First-principles data

When BeFeNi₂ (No. 123) ((001) biaxial strain, ε = +2.25%) is calculated with DFT-PBE, the strain perpendicular to the (001) plane is -2.538 %.

When La2PtCdGe2 (P-6m2) is calculated with DFT-PBEsol, the ΔH_f is -0.84 eV per atom.